Crystal, Space group, Theory, Remark, Result
PdCrO2, R-3m, DFT-PBE, not the ground state, cell volume per atom 11.6 Å^3/atom
silicon carbide, "P6̄m2, no. 187", DFT-PBE, -, average DOS within approximately ±0.2 eV of the Fermi level 0.292 states/eV per atom; mean magnitude of the group velocity on the Fermi surface 10.71 10⁵ m/s; energy relative to the P63mc (form 1) phase 1308 meV/atom